According to PBE0, the (100) In3Ga2As5 surface in No. 44 (4.2 Å thick) has an E_vac − E_CBM of 3.10 eV.
According to MACE-MPA-0 (machine-learned potential), scandium tantalate in No. 4 has a formation energy per atom of -3.32 eV per atom.
According to PBE, the (10-10) surface of TiReSi in P-62m (13.8 Å film) has a ⟨dNN⟩ of 2.502 angstrom, a slab thickness between the outermost nuclei of 12.01 angstrom and a minimum nearest-neighbour distance of 2.407 angstrom.
According to PBEsol+D3(BJ), the (110) cubic potassium antimonide surface in No. 225 (17.4 Å thick) has an E_vac − E_VBM of 2.72 eV. In the lab, K3Sb (phase not stated) shows an ionisation energy of 2.6 eV (film, photoelectric threshold energy, photoemission threshold).